(0001) face of beta-Si₃N₄ bearing 6.0 NH₂ and 6.0 NH species per square nanometre, N atom (in C3H12HfN3; bonded to 2 H and Hf; one of 2 alike) of the adsorbed product of the step N-Hf(NH2)(NEtMe)2* + NH3 → N-Hf(NH2)2(NEtMe)* + HNEtMe (earlier: Hf(NEtMe)4 binds at N-H and loses NEtMe as HNEtMe, then NH3 replaces the grafted group's NEtMe with NH2, releasing HNEtMe), at a coverage of 0.67/nm²; r2SCAN+rVV10 (remark: the product may have lower forms); bond length N-H 1.01 Å; bond length N-Hf 2.04 Å; height above the adsorbate-free surface's top heavy atom 3.0 Å
SiO₂(101) (α-cristobalite, single SiOH: 4.9 nm⁻²), N atom (in C8H20MoN3; bonded to 2 H and Mo; accepting an H bond from O) of the adsorbed product of the step O-Mo(NtBu)2(NMe2)* + NH3 → O-Mo(NtBu)2(NH2)* + HNMe2 (earlier: Mo(NtBu)2(NMe2)2 binds at O-H and loses NMe2 as HNMe2), at a coverage of 0.61/nm²; r2SCAN+rVV10 (remark: the product may have lower forms); bond length N-H 1.01 Å; bond length N-Mo 2.01 Å; hydrogen-bond length from H to its acceptor (accepted from O) 1.77 Å; height above the adsorbate-free surface's top heavy atom 1.6 Å